Al3Ga2Sb2As3 [Cm, #8] (-1% biaxial strain in the (001) plane) was studied in PET-OMAD-S (machine-learned potential), where its energy difference ΔE with respect to the unstrained lattice equals 1.622 meV/atom and its mean in-plane normal stress in the tension-positive convention equals -1.060 GPa.
Within vdW-DF3-opt2, Cs2NaIrCl6 [Fm-3m, #225] (+1.6% uniaxial strain along [110], other dimensions held) is found to have an energy difference ΔE with respect to the unstrained lattice of 0.875 meV/atom and a tension-positive uniaxial stress of 0.685 GPa.